an index that was given by hand gives SbTeSe4 (space group P-1) (gap: HSE06, wavelength: 193, period: 100, width: 30, height: 150) (remark: with an index that was given by hand) a wire-grid polarisation extinction ratio for 193 nm light of 16.3 dB, a transmission of the wire grid at 193 nm of 28 %, an index of refraction of the film at 193 nm of 1.37 and an imaginary part of the film's refractive index at 193 nm of 1.97.
Meep, on r2SCAN predicts that Sc$_2$BiO (space group P4/nmm, no. 129) has a wire-grid polarisation extinction ratio for 193 nm light of 15.1 dB and a transmission of the wire grid at 193 nm of 27 %.
Meep, on r2SCAN predicts that hexagonal close-packed Zr has a wire-grid polarisation extinction ratio for 193 nm light of 8.5 dB and a transmission of the wire grid at 193 nm of 27 %.
Meep, on r2SCAN with the gap of HSE06 gives SrLa$_2$O$_4$ (space group Pnma, no. 62) a wire-grid polarisation extinction ratio for 193 nm light of 14.9 dB and a transmission of the wire grid at 193 nm of 35 %.
Meep, on r2SCAN predicts that Ti$_2$B$_3$ (space group Cmcm, no. 63) has a wire-grid polarisation extinction ratio for 193 nm light of 23.7 dB and a transmission of the wire grid at 193 nm of 29 %.
Meep, on r2SCAN with the gap of HSE06 predicts that GeSb$_4$S$_7$ (space group P-3m1, no. 164) has a wire-grid polarisation extinction ratio for 193 nm light of 12.8 dB and a transmission of the wire grid at 193 nm of 26 %.
Meep, on PBEsol gives La$_2$CdGe$_3$ (space group Pnma, no. 62) (gap: HSE06, wavelength: 193, period: 100, width: 30, height: 150) a wire-grid polarisation extinction ratio for 193 nm light of 13.3 dB and a transmission of the wire grid at 193 nm of 29 %.
Meep, on r2SCAN+U with the gap of HSE06 gives Li$_4$Co$_3$Sn$_3$Sb$_2$O$_{16}$ (space group Cm, no. 8) (gap: HSE06, wavelength: 193, period: 100, width: 30, height: 150) a wire-grid polarisation extinction ratio for 193 nm light of 13.8 dB and a transmission of the wire grid at 193 nm of 47 %.
Meep, on r2SCAN+U with the gap of HSE06 predicts that Sr3V5O12 (space group Ia-3d) has a wire-grid polarisation extinction ratio for 193 nm light of 14.3 dB and a transmission of the wire grid at 193 nm of 44 %.
Meep, on PBEsol gives InTe (space group Fm-3m) (gap: HSE06, wavelength: 193, period: 100, width: 30, height: 150) a wire-grid polarisation extinction ratio for 193 nm light of 15.1 dB and a transmission of the wire grid at 193 nm of 29 %.
an index that was given by hand predicts that Sc2SiTe (space group R-3m) (gap: HSE06, wavelength: 193, period: 100, width: 30, height: 150) (remark: with an index that was given by hand) has a wire-grid polarisation extinction ratio for 193 nm light of 13.3 dB, a transmission of the wire grid at 193 nm of 27 %, an index of refraction of the film at 193 nm of 1.15 and an imaginary part of the film's refractive index at 193 nm of 1.96.
Meep, on r2SCAN+rVV10 with the gap of HSE06 gives BiSeCl (space group Pnma, no. 62) a wire-grid polarisation extinction ratio for 193 nm light of 13.5 dB and a transmission of the wire grid at 193 nm of 30 %.
Meep, on r2SCAN with the gap of HSE06 predicts that MgGaAlS$_4$ (space group I-4, no. 82) has a wire-grid polarisation extinction ratio for 193 nm light of 41.0 dB and a transmission of the wire grid at 193 nm of 17 %.
Meep, on r2SCAN with the gap of VASP's r2SCAN+rVV10 gives diamond-cubic Ge (space group Fd-3m, no. 227) (gap: own, wavelength: 193, period: 100, width: 30, height: 150) a wire-grid polarisation extinction ratio for 193 nm light of 14.4 dB and a transmission of the wire grid at 193 nm of 34 %.
Meep, on r2SCAN predicts that CrV$_2$Te$_4$ (space group Cm, no. 8) has a wire-grid polarisation extinction ratio for 193 nm light of 22.3 dB and a transmission of the wire grid at 193 nm of 27 %.
Meep, on r2SCAN+U with the gap of HSE06 predicts that BaV$_4$O$_9$ (space group P4/n, no. 85) has a wire-grid polarisation extinction ratio for 193 nm light of 4.5 dB and a transmission of the wire grid at 193 nm of 69 %.